When the reaction Ir(EtCp)(chd)* → Ir(cyclo[CH2CHCHCHCHCH])(EtCp)* + H* on Ir(211) precovered with 1.6 (EtCp) per nm² (1.82 nm² cell, chd: 1,3-cyclohexadiene) is calculated with harmonic transition-state theory on r2SCAN+rVV10//rev-vdW-DF2 (remark: the same calculation in rev-vdW-DF2 missed its lab check on clean surfaces' barriers; an adsorbate's ring lies on the surface, and has nearly left its metal; may be too fast, as any rise to the separated fragments isn't counted), the log₁₀ of the forward rate constant k$_f$ (s⁻¹) at 200 °C is 10.4, the log₁₀ of the forward rate constant k$_f$ (s⁻¹) at 300 °C is 10.9 and the log₁₀ of the forward rate constant k$_f$ (s⁻¹) at 400 °C is 11.2.

When the reaction Rh(acac)(cod)* + O* → Rh(CH3C(O)CHC(CH2)O)(cod)* + OH* on Rh(111) precovered with 7.6 O per nm² (1.57 nm² cell, acac: acetylacetonate, cod: 1,5-cyclooctadiene) is calculated with harmonic transition-state theory on rev-vdW-DF2 (remark: this method missed its lab check on clean surfaces' barriers; the layer rearranges into a higher form than its reference, and a lower one may exist; the layer has a lower arrangement that the search missed; the search may have missed a lower arrangement of the layer; may be too fast, as any rise to the separated fragments isn't counted), the log10 of the forward rate constant in s⁻¹ at 200 °C, per site at unit coverages is -0.2, the log10 of the forward rate constant in s⁻¹ at 300 °C, per site at unit coverages is 2.1 and the log10 of the forward rate constant in s⁻¹ at 400 °C, per site at unit coverages is 3.6.

When the reaction Ru(acac)2(CO)2* → Ru(acac)2(CO)* + CO* on Ru(10-15) precovered with 4.1 CH3 per nm² (1.69 nm² cell, acac: acetylacetonate) is calculated with harmonic transition-state theory on rev-vdW-DF2 (remark: this method missed its lab check on clean surfaces' barriers; may be too fast, as any rise to the separated fragments isn't counted), the log₁₀ of the forward rate constant k$_f$ (s⁻¹) at 200 °C is 9.5, the log₁₀ of the forward rate constant k$_f$ (s⁻¹) at 300 °C is 10.1 and the log₁₀ of the forward rate constant k$_f$ (s⁻¹) at 400 °C is 10.6.

We ran harmonic transition-state theory on RPBE//rev-vdW-DF2 on the splitting of CH$_3$N(CH$_3$)CH$_2$CHNCH* into N(CH$_3$)$_2$* and CH$_2$CHNCH* on the NiAl(100) surface with aluminum as the outermost layer and found that its log₁₀ of the forward rate constant k$_f$ (s⁻¹) at 200 °C is 6.5, its log₁₀ of the forward rate constant k$_f$ (s⁻¹) at 300 °C is 7.8, its log₁₀ of the forward rate constant k$_f$ (s⁻¹) at 400 °C is 8.7 and its base-10 logarithm of the per-site reverse rate constant in s⁻¹ at 300 °C and unit coverages is -0.5.